DFT results

| crystal | symmetry | case | functional | calculated energy gap [eV] |
|---|---|---|---|---|
| cubic Ba2O6PaSc | #225 | start: r²SCAN | GW (G0W0@r²SCAN) | 6.22 |
| tetragonal HgPbS4Zr | #82 | - | hybrid DFT (HSE06) | 1.96 |